We ran r2SCAN+rVV10 on the band of the Si-C stretch of CH2 bonded to C and Si (mixed with the skeletal bend at Si bonded to C, two Cl and Si; one mode per cell) at the reacting site after the step Si-H* + Si(nPr)Cl3 → Si-Si(nPr)Cl2* + HCl on H-passivated Si(100)-2×1 surface made up of H–Si–Si–H dimers (1.2 nm² surface cell) (remark: not checked against measurements; this method's intensities are noisy on Si and Ge, and weak ones by twofold or more; the product may have lower forms) and found that its integrated IR absorption intensity per cell, polarised along the surface normal is 8.0 km/mol.
When the band of the Si-O stretch of OH bonded to Si (mixed with the motion of the slab's own bonds; one mode per cell) at the reacting site before the step O-H* + SiMe3(NMe2) → O-SiMe3* + HNMe2 on dehydrated surface of amorphous SiO2 with strained, exposed silicon sites and free OH groups at 1.4 nm⁻² (1.5 nm² surface cell) is calculated with PBEsol (remark: not checked against measurements; one small patch, and a learned potential made the glass; rough, from few k-points), the per-cell infrared absorption intensity summed over x and y in the surface plane is 95 km/mol.